How well do first-principles methods describe beta-SnB4O7?

### Density
| source | value | notes |
|---|---|---|
| expt. | 4.44 g/cm³ | β, calculated from X-ray cell |
| r2SCAN | 4.44 g/cm³ | calculated |
| r2SCAN+rVV10 | 4.48 g/cm³ | calculated |
| PBEsol | 4.46 g/cm³ | calculated |
| HSE06 | 4.45 g/cm³ | calculated |